{"compound": "SrAuScSe3", "space_group": "P2_1/m", "method": "r²SCAN", "quadrupole coupling size (Sc) [MHz]": 6.84, "highest NQR line (Sc) [MHz]": 1.38}
{"compound": "RhAs2O6", "space_group": "C2/m", "method": "r²SCAN", "electrons per atom (filled shells, Rh 4d)": 7.6, "band centre from the valence band top (filled shells, Rh 4d) [eV]": -1.64, "electrons per atom (filled shells, As 4s)": 0.7, "band centre from the valence band top (filled shells, As 4s) [eV]": -12.00, "electrons per atom (filled shells, As 4p)": 1.2, "band centre from the valence band top (filled shells, As 4p) [eV]": -7.90}